DFT results

| compound | space group | system | functional | remark | result |
|---|---|---|---|---|---|
| ZrHfO4 | Pc | (Al_Zr + Sc_Hf) complex, polar orthorhombic phase, Hf and Zr in alternate (001) planes, charge -1, spin 1/2, about C1 symmetry, nucleus: Hf with 7 O at 2.02 to 2.28 Å, 3.22 Å from the atom with the most spin | DFT-HSE06 | this charge is never the stable one; the isotropic part lacks core polarization | principal component of A(¹⁷⁷Hf) with the smallest absolute value -2.23 MHz; ¹⁷⁷Hf principal hyperfine coupling constant (middle by magnitude) -2.35 MHz; hafnium-177 hyperfine interaction tensor eigenvalue farthest from zero -2.43 MHz |
| Zn2SnO4 (P4122) with Ta on 12.5% of the Zn sites (3.1×10²¹ cm⁻³) | - | periodic array of neutral dopants, site beside 6 O, at the undoped r2SCAN lattice, site symmetry 1, no spin-orbit coupling | HSE06 on r2SCAN geometries | not checked against measurements | theoretical E − E_VBM of the second-lowest majority-spin impurity band in the gap, band average 2.38 eV; theoretical E_min − E_VBM of the second-lowest majority-spin impurity band in the gap 1.64 eV; theoretical upper edge of the second-lowest majority-spin in-gap impurity band relative to the VBM 2.62 eV; filling of the second-lowest majority-spin dopant-induced band in the gap 100 %; percentage of the second-lowest majority-spin gap impurity band residing on the Ta atom 8 %; proportion of the second-lowest in-gap impurity band localised on the neighbours of Ta (majority spin) 39 % |
| surface dissociation step CHCHCHCHCCH* + * → CHCCHCHCHC* + H* on N/Ti-terminated TiN(100) | - | - | harmonic transition-state theory on rev-vdW-DF2 | this method missed its lab check on barriers | log₁₀ of the forward rate constant k_f (s⁻¹) at 200 °C 2.1; log₁₀ of the forward rate constant k_f (s⁻¹) at 300 °C 4.0; log₁₀ of the forward rate constant k_f (s⁻¹) at 400 °C 5.3; log10(k_rev/s⁻¹) at 300 °C, per site at unit coverages 10.4 |
| unpassivated θ-TaN(0001), Ta-terminated | - | ordered monolayer of the phosphonic acid C6H7O3P (R-PO(OH)2 → RPO3H* + ½ H2, R = phenyl), grafting density 3.84 molecules/nm², 2 per simulation cell | BEEF-vdW on rev-vdW-DF2 geometries | this kind of calculation missed its lab check; such changes were mostly too negative; not every molecule is bonded to the surface; a ring has leant over, and binds through its carbons; a proton has passed between the heads, so the equation gives their average form | Φ_coated − Φ_uncoated -0.17 eV |
| a single Pd adatom at a close-packed step of Pt(100) | - | - | transition-state theory on PBEsol with r2SCAN+rVV10's prefactor | the same calculation in r2SCAN+rVV10 missed its lab check on barriers | k_terrace per path for hopping (T = 25 °C) 0.00095 s⁻¹; k_terrace per path for hopping (T = 100 °C) 1.2 s⁻¹; k_terrace per path for hopping (T = 250 °C) 4200 s⁻¹; k_terrace per path for hopping (T = 400 °C) 380000 s⁻¹ |
| Al2Cu | I4/mcm | freestanding 0.8 nm (100) film, 8-layer slab, Al-terminated on both sides, outermost Al–Al interlayer spacing 1.09 Å before relaxation, ordered Cl adlayer on the top surface at 3.5 atoms/nm², transport along [001] at 300 K, projected onto atomic spheres | DFT-r2SCAN | - | G_ads/G_total (ballistic, adsorbed Cl) 2.0 %; proportion of the total ballistic conductance G_bal in atomic plane 1 from the top (a plane of aluminum) 9.5 %; proportion of the total ballistic conductance G_bal in atomic plane 2 from the top (a plane of aluminum) 9.2 %; proportion of the total ballistic conductance G_bal in atomic plane 3 from the top (a plane of copper) 23.7 %; proportion of the total ballistic conductance G_bal in atomic plane 4 from the top (a plane of aluminum) 8.3 %; proportion of the total ballistic conductance G_bal in atomic plane 5 from the top (a plane of aluminum) 7.7 % |
| amorphous In-Zn oxide (In:Zn = 5:1) | - | In atom (bonded to 5 O at 2.04 to 2.18 Å), defect-free, quenched sample 3 | r2SCAN with semicore states | such values missed their lab check, which had only other elements; a learned potential made the glass | ¹¹⁵In NMR quadrupolar coupling parameter C_Q 125 MHz |
| dissociation of adsorbed SiH2I2 into adsorbed SiH2I and I on the Ni-covered, Si-terminated NiSi2(111) surface (15.6 Ni nm⁻²) | - | supercell area of 1.15 nm² | r2SCAN+rVV10//rev-vdW-DF2 | not checked against measurements; an adsorbed state may be short-lived; it may split as it lands | reaction energy at infinite separation of the adsorbed species -0.82 eV |
| unimolecular decomposition of TeH(NiPr2)(g) to Te(NiPr2)(g) and H(g) | - | - | B2GP-PLYP-D3(BJ)//ωB97X-D3(BJ) | not checked against measurements | bond dissociation energy D_0 2.31 eV |
| a (111) superlattice of rock-salt SrO and BaO | - | 2 and 2 cation planes in turn, stress-free, space group R-3m | HSE06 on r2SCAN+rVV10 geometries | not checked against measurements | theoretical band gap 3.83 eV |
| GaP | - | (N_P + O_P) complex, charge 0, spin 1/2, about Cs symmetry, nucleus: O with 3 Ga at 1.98 to 2.00 Å, part of the defect, 3.08 Å from the atom with the most spin | DD-PBE0 on HSE06 geometries | - | ¹⁷O isotropic hyperfine coupling constant -95.0 MHz; anisotropic ¹⁷O hyperfine coupling constant b (A∥ = a + 2b) -5.52 MHz; ¹⁷O nuclear quadrupole coupling e²Qq/h 6.75 MHz; site spin magnetisation (Voronoi-cell integration) 0.072 electrons |
| reactant complex of the gas-phase ligand exchange SiH(CH3)2(N(CH3)2) + BH3 → SiH2(CH3)(N(CH3)2) + BH2CH3 | - | 2S+1 = 1 | ωB97X-D3(BJ) | - | S − S(separated reactants) at 298 K and 1 bar -173.8 J/(mol K); N–B bond length (additional bond between the reactants) 1.64 Å; MBO of the extra N–B bond between the two reactants 0.69; Hirshfeld partial charge summed over the first reactant's atoms 0.39 e |
| amorphous indium-zinc oxide (2:1 In:Zn) | - | O atom (bonded to 4 In at 2.12 to 2.25 Å), no defects, quench #8 | LAK on r2SCAN geometries | such values missed their lab check; a learned potential made the glass | ¹⁷O QCC (C_Q) -2.65 MHz |
| a-In–Ga–Zn–O with cation ratio In:Ga:Zn = 5:1:6 | - | O atom (bonded to 1 In and 3 Zn; 3.55 Å from the defect) at an O vacancy (charge +2; the missing O was bonded to 3 In; nearest metals In at 2.1 Å, In at 2.3 Å, In at 2.4 Å, In at 3.0 Å and In at 3.2 Å) | DFT-r2SCAN | not checked against measurements; a learned potential made the glass; without the cell's charged background, about 0.2 eV higher per unit of positive charge; with the core hole its sign may differ | O 1s binding energy shift in the initial-state approximation, relative to the O mean in the pristine film 0.50 eV; initial-state contribution to the O 1s binding energy shift, referenced to the same atom with no defect present 0.31 eV |
| 4H-SiC | P6_3mc | Sc-for-Si substitution paired with a vanadium-for-Si substitution, 4H polytype, charge +1, spin 1/2, on the quasi-cubic site of Si and the quasi-cubic site of Si, about C1 symmetry, nucleus: Sc with 5 C at 2.08 to 2.94 Å, part of the defect, 2.17 Å from the atom with the most spin | DD-PBE0 on HSE06 geometries | not checked against measurements | scandium-45 quadrupole coupling constant (QCC) -12.6 MHz |
| PdFe | P4/mmm | cleavage along the (001) plane, L1_0 phase, Fe/Pd terminations, interlayer spacing of 1.86 Å at the cleavage plane | r2SCAN on rescaled PBEsol geometries | not checked against measurements | relaxed W_sep (1×1 cell, total for the two surfaces) 4.12 J/m2; unrelaxed work of separation (both surfaces combined) 4.17 J/m2; maximum traction under rigid separation (estimated at the PBEsol peak-traction opening) 27.3 GPa |
| amorphous SiC:H dielectric whose H atomic fraction is 42% (represented by Si40C44H60) | - | reaction Si-Si + CH3OH → Si-OCH3 + H-Si of one molecule with one Si-Si bond, at a single 2.39 Å bond chosen to give a low transition state, with the attacked Si bonded to 2 C and 2 Si and the departing Si bonded to 1 H, 2 C and 1 Si at 98°, 116° and 116° to the bond | r2SCAN on r2SCAN+rVV10 geometries | the same calculation in r2SCAN+rVV10 missed its lab check on reaction energies; the glass is a bond-switching model | energy of reaction from the separated gas molecule and glass, negative when energetically favored 0.01 eV |
| oxidative attack of H2O2 on the In–P bond of the In(OH)2(H2O)–PH2 cluster model of InP in water | - | 4 additional explicit water molecules, 1 M etchant, stepwise oxidation, alternative to the lowest pathway found | r2SCAN-D4/SMD//B3LYP-D4 | this method missed its lab check; the metal has fewer neighbors than in many solids, so may react far more easily than its film; the metal may hold too few waters; ωB97M-V's barriers on metals are below measured ones | maximum Gibbs energy rise from the reactants or any minimum to a later transition state at 25 °C 69.0 kJ/mol |
| α-quartz SiO2 | - | (S_O + H_i) complex, total spin moment of 0 μB in the +1 charge state and 1 μB in the 0 charge state, with a metastable structure in the 0 charge state | DFT-HSE06 | one charge is never the lowest (negative U) | configuration-coordinate difference ΔQ between the q = +1 and q = 0 equilibrium geometries 2.46 amu^½ Å; ΔR_max between charge states +1 and 0 1.41 Å |
| theta-Al2O3 | - | (Hf_Al + V_Al) complex, charge 0, spin 1, on the Al site with 4 O at a mean 1.77 Å and the Al site with 4 O at a mean 1.77 Å, about Cs symmetry, nucleus: Al with 4 O at 1.75 to 1.79 Å, 3.17 Å from the atom with the most spin, mean of 2 alike | PBEsol on HSE06 geometries | the ground state is unsure; the isotropic part lacks core polarization | ²⁷Al Fermi contact coupling A_iso -2.39 MHz; axial part b of the aluminum-27 hyperfine interaction (A∥ = A_iso + 2b) 0.22 MHz |
| FSG (SiOF) with 7 at.% F (modeled as Si36F8O68) | - | reaction Si-O + H2S → Si-SH + H-O of one molecule with one Si-O bond, one site chosen for a low-lying TS, d(Si–O) = 1.63 Å, ∠Si–O–Si = 132°, 4 O on the attacked Si, 2 Si on the leaving O | r2SCAN on r2SCAN+rVV10 geometries | barely checked against measurements; the glass is a bond-switching model; probably about 0.2 eV too low, to judge by coupled cluster on molecules; the highest of 2 saddles | saddle-point energy (isolated molecule + pristine glass taken as zero) 1.59 eV; E_TS − E(lowest state of the molecule beside the bond) 1.77 eV |
| a-Hf2Si2O5N2 | - | reaction Hf-O + H2 → Hf-H + H-O of one molecule with one Hf-O bond, single reaction site picked for a low TS: breaking bond 2.21 Å, first shell of attacked Hf 6 O, first shell of leaving O 3 Hf, angles to the bond at leaving atom 99° and 137° | r2SCAN on r2SCAN+rVV10 geometries | not checked against measurements; a learned potential made the glass; the search is unsure in glasses with a metal | insertion energy of the intact molecule from the gas phase to a site beside the bond in the empty glass -0.11 eV |
| single W adatom on the Al_0.75Mn_0.25 top layer of Al(111) | - | - | DFT-PBEsol | not checked against measurements; the adatom is metastable, as it's lower once it enters or rearranges the surface; a lower route may have been missed; the adatom is partly embedded, or the surface buckles under it; the added element's arrangement is assumed | lowest-barrier direction's hop activation energy 3.364 eV |
| amorphous indium-gallium oxide (1:5 In:Ga) | - | O atom (bonded to 3 Ga; 3.53 Å from the defect) at interstitial H (charge -1; as a hydroxyl; nearest metals Ga at 2.2 Å, Ga at 2.3 Å, Ga at 2.3 Å, Ga at 2.6 Å and Ga at 2.7 Å) | LAK on r2SCAN geometries | such values missed their lab check; a learned potential made the glass; metals trap two of the electrons, and in HSE06 such forms are almost never as stable as charge +1; includes a lasting rearrangement of the glass | ¹⁷O QCC (C_Q) 4.63 MHz |
| the aqueous cleavage of the Si-C bond of Si(OH)F2-CH2SiH3 (a cluster model of SiC or SiCO) by H3PO4 | - | 3 further explicit waters, etchant at 1 mol/L, associative path | LC-ωPBE-D3(BJ)/SMD//B3LYP-D4 | this method missed its lab check | maximum Gibbs energy rise from the reactants or any minimum to a later transition state at 25 °C 160.4 kJ/mol; log10 of the reaction rate per bond in 1/s from the Eyring equation at 25 °C with 1 M etchant -15.3 |
| a-In–Ga–Zn–O with cation ratio In:Ga:Zn = 3:1:1 | - | O atom (neighbours In at 2.03 Å (which has 5 O), In at 2.04 Å (5 O), In at 2.16 Å (6 O); 3.88 Å from the defect) at an O vacancy (charge 0; the missing O was bonded to 1 In and 2 Ga; nearest metals In at 1.4 Å, Ga at 1.8 Å, Ga at 2.3 Å, In at 3.5 Å and In at 3.5 Å) | r2SCAN with a full core hole | such values missed their lab check; a learned potential made the glass; it may ionize in a larger cell | ΔE_onset (O K-edge XAS, relative to the same atom without the defect) -0.45 eV; ΔE_centroid (O K-edge XAS, relative to the same atom without the defect) 0.25 eV |
| interstitially incorporated Ni in amorphous As2Se3 | - | cell average, taking the minimum-energy configuration from each cell | DD-PBE0 on r2SCAN geometries | not checked against measurements; a learned potential made the glass; the guest binds to a flaw of the glass in some cells | charge-state transition level (+2/+1) referenced to the VBM 0.30 eV; charge-state transition level (+1/0) referenced to the VBM 0.66 eV; charge-state transition level (0/−1) referenced to the VBM 1.40 eV |
| interstitial O in amorphous InGaZnO4 (cooled at 3 K/ps) | - | at a site where it rests at charge 0 as a peroxide ion, with O bonded to Ga at 2.01 Å, In at 2.19 Å, In at 2.30 Å, and O bonded to Zn at 1.96 Å, In at 2.42 Å, Fermi level at the conduction band minimum, against ½O2 | DFT-r2SCAN | a learned potential made the glass; not checked against measurements, and a related check on crystals missed; a single hole may be bound too weakly; one site in one model | energy required to form the defect in charge state -1 0.25 eV |
| the reactant complex of the gas-phase oxidative addition RuH2(PF3)3 + HI → RuH3I(PF3)3 | - | singlet | ωB97X-D3(BJ) | - | S − S(separated reactants) at 298 K and 1 bar -148.3 J/(mol K); Hirshfeld partial charge summed over the first reactant's atoms -0.21 e |
| β-Ga2O3 | C2/m | Ir_Ga defect, charge +1, spin 1/2, on the Ga site with 6 O at a mean 2.00 Å, about Cs symmetry, nucleus: O with 2 Ga at 1.88 Å and 1 Ir at 1.95 Å, 1.95 Å from the atom with the most spin | r2SCAN on HSE06 geometries | - | ¹⁷O nuclear quadrupole coupling e²Qq/h 4.95 MHz; site spin magnetisation (Voronoi-cell integration) 0.140 electrons |
| InP | - | (Cd_In + S_P) complex, energetically preferred configuration in each charge state | DFT-HSE06 | - | algebraically smallest eigenvalue of P_ij, the elastic dipole tensor, in the 0 charge state (positive if the crystal expands) 0.1 eV; middle principal value of the elastic dipole tensor P_ij at q = 0 (positive = expands the crystal) 0.4 eV; maximum eigenvalue of the elastic dipole tensor P_ij for q = 0 (positive = expansive) 0.4 eV |
| tetragonal PbTiO3 | P4mm | Er substituting for Pb | DD-RSH-CAM | this method missed its lab check on levels | zero-phonon energy for hole capture at a centre of charge 0 2.91 eV; Franck–Condon shift for hole capture at charge 0 1.06 eV; mean phonon energy ħω for hole capture at q = 0 78 meV; Huang–Rhys factor S (lower bound, hole capture, q = 0) 13.7; classical activation energy for non-radiative capture of a hole by the defect with charge 0 0.80 eV; luminescence band maximum for radiative capture of a hole by the defect with charge 0 1.85 eV |